First-principles data

## initially bare Si(100), with buckled dimers (p(2×2)), after adsorbing 3.4 N per nm², 1.18 nm² cell
r2SCAN+rVV10 results
remark: a rebuilt layer, which a real surface needn't reach; this method missed its lab check on level shifts
highest occupied level of the slab's upper half (relative to vacuum): -5.08 eV
lowest unoccupied level of the slab's upper half (relative to vacuum): -4.40 eV

## initially clean Cu2O(111) with 9.7 adsorbed HCl molecules per nm², cell area 1.24 nm²
r2SCAN+rVV10 results
remark: a rebuilt layer, which a real surface needn't reach
highest occupied level of the slab's upper half (relative to vacuum): -5.28 eV
lowest unoccupied level of the slab's upper half (relative to vacuum): -4.06 eV

## 4H-SiC(000-1) surface with every top-layer C capped by one H, after 1.0 H per nm² are exchanged for Cl, cell area 0.98 nm²
HSE06//r2SCAN+rVV10 results
remark: on the hexagonally stacked one of this polytype's two terraces; r2SCAN+rVV10 missed its lab check on level shifts
highest occupied level of the slab's upper half (relative to vacuum): -4.94 eV
lowest unoccupied level of the slab's upper half (relative to vacuum): -1.50 eV

## restructured bare (001) surface of monoclinic ZrO2 following uptake of 5.6 HCl per nm², cell area 1.07 nm²
HSE06//r2SCAN+rVV10 results
remark: a rebuilt layer, which a real surface needn't reach
highest occupied level of the slab's upper half (relative to vacuum): -8.13 eV
lowest unoccupied level of the slab's upper half (relative to vacuum): -3.27 eV

## F adsorbed on clean InP(110), coverage 2.7 nm⁻², cell area 1.47 nm²
r2SCAN+rVV10 results
remark: a rebuilt layer, which a real surface needn't reach; this method missed its lab check on level shifts
highest occupied level of the slab's upper half (relative to vacuum): -6.36 eV
lowest unoccupied level of the slab's upper half (relative to vacuum): -4.98 eV

## α-quartz SiO2(0001) slab with 9.7 F per nm², in which 2.1 O per nm² had each been exchanged for 2 F, cell area 1.44 nm²
HSE06//r2SCAN+rVV10 results
highest occupied level of the slab's upper half (relative to vacuum): -10.55 eV
lowest unoccupied level of the slab's upper half (relative to vacuum): -1.88 eV

## β-Si3N4(10-10) with 4.5 NH2 and 4.5 NH per nm², after adsorbing 4.5 HF per nm², 1.32 nm² cell
HSE06//r2SCAN+rVV10 results
highest occupied level of the slab's upper half (relative to vacuum): -5.46 eV
lowest unoccupied level of the slab's upper half (relative to vacuum): -0.66 eV

## initially bare wurtzite ZnO(10-10) after substituting 2 Cl for each of 1.5 O per nm², cell area 1.34 nm²
HSE06//r2SCAN+rVV10 results
highest occupied level of the slab's upper half (relative to vacuum): -7.49 eV
lowest unoccupied level of the slab's upper half (relative to vacuum): -4.73 eV

## initially bare amorphous Al2O3, after replacing 9.9 O per nm² by S, 1.11 nm² cell
HSE06//r2SCAN+rVV10 results
remark: a rebuilt layer, which a real surface needn't reach; one patch of a glass that a learned potential made; the slab may be too thin
highest occupied level of the slab's upper half (relative to vacuum): -7.43 eV
lowest unoccupied level of the slab's upper half (relative to vacuum): -4.46 eV

## initially bare α-MoO3(010), after adsorbing 10.8 HCl per nm², 1.29 nm² cell
r2SCAN+rVV10 results
remark: a rebuilt layer, which a real surface needn't reach; the slab may be too thin
highest occupied level of the slab's upper half (relative to vacuum): -7.90 eV
lowest unoccupied level of the slab's upper half (relative to vacuum): -6.49 eV

## I/Ge(100), coverage 7.8 I nm⁻², adsorbed on the clean p(2×2) buckled-dimer reconstruction, cell area 1.28 nm²
HSE06//r2SCAN+rVV10 results
remark: a rebuilt layer, which a real surface needn't reach; r2SCAN+rVV10 missed its lab check on level shifts
highest occupied level of the slab's upper half (relative to vacuum): -5.95 eV
lowest unoccupied level of the slab's upper half (relative to vacuum): -4.72 eV

## GaN(10-10) with one F on each top Ga and one H on each top N, after 4.1 N per nm² are each replaced by 3 F, cell area 0.99 nm²
r2SCAN+rVV10 results
highest occupied level of the slab's upper half (relative to vacuum): -9.34 eV
lowest unoccupied level of the slab's upper half (relative to vacuum): -6.36 eV

## initially bare rutile TiO2(110), after replacing 0.9 O per nm² by S, cell area 1.15 nm²
HSE06//r2SCAN+rVV10 results
remark: sensitive to the slab's thickness
highest occupied level of the slab's upper half (relative to vacuum): -7.37 eV
lowest unoccupied level of the slab's upper half (relative to vacuum): -5.03 eV

## Cl adsorbed on clean In0.5Ga0.5As(110), coverage 16.5 nm⁻², cell area 1.46 nm²
r2SCAN+rVV10 results
remark: a rebuilt layer, which a real surface needn't reach; the alloy is an ordered stand-in; this method missed its lab check on level shifts
highest occupied level of the slab's upper half (relative to vacuum): -7.30 eV
lowest unoccupied level of the slab's upper half (relative to vacuum): -6.00 eV

## initially bare tetragonal SrTiO3(001), SrO-ended, after replacing 9.9 O per nm² by S, cell area 1.21 nm²
HSE06//r2SCAN+rVV10 results
remark: the slab may be too thin; this coverage is unstable against its neighbours, or a lower structure was missed
highest occupied level of the slab's upper half (relative to vacuum): -6.51 eV
lowest unoccupied level of the slab's upper half (relative to vacuum): -4.07 eV